DFT results

According to PBE, TaNbMnNi5 [P2_1/m] has an a-axis lattice constant of 4.570 Å, a unit-cell parameter b of 5.154 Å, a lattice constant c of 8.722 Å and a conventional-cell β of 101.2 degrees.